Zr2Ir3Ni3 [Pmmm], substitutional Cu impurity at the Ni site (next to 6 Ir, 2 Ni and 4 Zr), 1/12 substitution | r2SCAN | substitutional energy: 0.21 eV
ZrTiSe4 [P2/m], C substituting for Se (next to 1 Ti and 2 Zr), 1 in 16 | r2SCAN+rVV10 | substitutional energy: 4.24 eV
Ba4Sb3 [I-43d], substitutional Cs impurity at the Ba site, 1/16 substitution | MS-B86bl | substitutional energy: 2.23 eV
chalcopyrite zinc tin diphosphide, substitutional Cu impurity at the Zn site, 1/8 substitution | PBEsol | substitutional energy: 0.75 eV
CdHg2STe2 [Imm2], substitutional Ga impurity at the Hg site (next to 4 Te), 1/10 substitution | r2SCAN | substitutional energy: 0.00 eV
ordered Cd0.25Zn0.75S0.5Se0.5 [P-4m2], substitutional Te impurity at the S site, 1/8 substitution | HSE06 | substitutional energy: 0.83 eV
Ba3MnSn2O9 [P-3m1], Bi substituting for Sn, 1 in 4 | SOGGA (remark: doubtful: it includes the strain energy of another functional's geometry) | substitutional energy: 2.42 eV
A15 elemental chromium, substitutional Cu impurity (12-fold site), 1/32 substitution | PBEsol | substitutional energy: 0.67 eV
Cd7S2Se3Te2 [Cm], substitutional Cl impurity at the Te site (site 1 of 2), 1/6 substitution | PBEsol | substitutional energy: -0.26 eV
V2W [Fd-3m], substitutional Mo impurity at the vanadium site, 1/16 substitution | r2SCAN+rVV10 (remark: doubtful: it includes the strain energy of another functional's geometry) | substitutional energy: 0.58 eV
Nb4N5 [I4/m], substitutional B impurity at the N site (4-fold site), 1/20 substitution | r2SCAN | substitutional energy: 2.95 eV
TbIrSi3 [I4mm], substitutional Ni impurity at the Ir site, 1/5 substitution | MACE-MPA-0 (machine-learned potential) | substitutional energy: 0.72 eV